Calculated properties

Calculations on a Fe_Sn center in tetragonal rutile O2Sn (charge +1, spin 3/2, about D2h symmetry, nucleus: Sn with 6 O at 2.06 to 2.09 Å, 5.86 Å from the atom with the most spin, mean of 4 alike) with PBEsol on HSE06 geometries (remark: the ground state is unsure; the isotropic part lacks core polarization) yield an isotropic ¹¹⁹Sn hyperfine coupling a of -3.66 MHz and an axial ¹¹⁹Sn hyperfine coupling b (A∥ = a + 2b) of -0.58 MHz.
With RPBE ΔSCF on r2SCAN+rVV10 geometries, we obtain for a surface Mo atom (bonded to 2 O and 10 Mo, and to N of the adsorbate; 1.0 Å below the adsorbate-free surface's top heavy atom) beside the adsorbed product of the step SiMe3(NMe2) → SiMe3* + NMe2* on Mo(110) with one threefold-site O atom per two top-layer Mo atoms (2×1 periodicity) (adsorption density 0.89 nm⁻²) (remark: its lab check passed, but had no case like this; the product may have lower forms) a core-level Mo 3d5/2 binding energy (from the Fermi level, calibrated to one measured line) of 228.26 eV and a core-level Mo 3d5/2 binding-energy shift (relative to the substrate's own line) of 0.37 eV.
Calculations on an In atom (bonded to 6 O; to 5 O without the defect; 3.84 Å from the defect) at an O vacancy (charge +2; the missing O was bonded to 4 In; nearest metals In at 2.2 Å, In at 2.3 Å, In at 2.3 Å, In at 2.7 Å and In at 3.6 Å) in amorphous In2O3 with r²SCAN (remark: not checked against measurements; a learned potential made the glass; includes a lasting rearrangement of the glass; without the cell's charged background, about 0.2 eV higher per unit of positive charge; with the core hole its sign may differ) yield an initial-state In 1s binding-energy shift (relative to its element's mean in the defect-free film) of -0.24 eV and an initial-state In 1s binding-energy shift (relative to the same atom without the defect) of 0.01 eV.
With rev-vdW-DF2, we obtain for I(ads) on tetragonal WSi2(112), Si-terminated (remark: this method missed its lab check) an adsorption energy (negative if bound) of -2.75 eV and a formation energy (against HI(g) and H2(g)) of -1.62 eV.
Calculations on the reaction SiMe2(NMe2)2 → SiMe2(NMe2)* + NMe2* (SiMe2(NMe2)2 = bis(dimethylamino)dimethylsilane) on clean copper (111) surface (0.88 nm² supercell, gas pressure 10 Pa) with transition-state theory on optB88-vdW//r2SCAN+rVV10 (remark: r2SCAN+rVV10 missed its lab check on sticking probabilities; a lower path may exist; crowded by its periodic images; with estimated vibrations) yield a log10 of the rate constant of the reaction from the adsorbed state in s⁻¹ (250 °C) of -1.7.
With HSE06 (partly with r2SCAN force constants) + T-matrix and Boltzmann transport, we obtain for a Fe_C center in 4H-CSi (polytype 4H, Fe relaxed away from the quasi-cubic C position, defect charge +2, 2 unpaired electrons, 1×10²⁰ defects per cm³, phonon scattering by carriers excluded, mean over directions) (remark: the same calculation in r2SCAN missed its lab check on dopants that give free carriers; the defect's scattering is probably a little low; leaves out scattering by the defect's spin or reorientation; may not be converged in the phonon mesh; from a small supercell, whose images affect the defect strongly) a reduction of the lattice thermal conductivity at 300 K of 65 % and an added thermal resistivity at 300 K of 4.0 m K/kW.
With LDA, we obtain for polar o-HfO2 with 9.38% of the cations replaced by Ba and 4.69% of the O sites left vacant as compensation (unstressed, one Hf29Ba3O61 SQS, uniform polarization inversion, SA-type oxygen displacement across the cation planes, Pbcm structure on the path) (remark: not checked against measurements; a more distorted form of the stress-free polar phase is lower; includes an atom's hop to another site) a switching barrier of 102.3 meV per formula unit, an energy of the reversed state relative to the start, with the dopants left in place of -55.7 meV per formula unit and a spontaneous polarization (half the charge switched along c) of 64.9 μC/cm².
Calculations on a Co_Ge center in zincblende GeSi with r2SCAN with HSE06 band edges (remark: such peaks were too low in GaN; this method missed its lab check on levels) yield an emission peak if radiative (hole capture at charge -1) of 0.38 eV.